Within TASK, an O vacancy with added N near the interface of orthorhombic HfO2(100) on amorphous SiO2 (0.7 Å into the orthorhombic HfO2 from interface 1) (remark: one site in one model; a metastable level in HSE06; the defect moves or rebonds away from this site; a nearby site is lower; a lower state of another sort isn't counted; includes a wider rearrangement of the stack; its depth differs with its charge; the same calculation in HSE06 missed its lab check) is found to have a transition level above valence band of orthorhombic HfO2 (+5/+4) of 2.15 eV.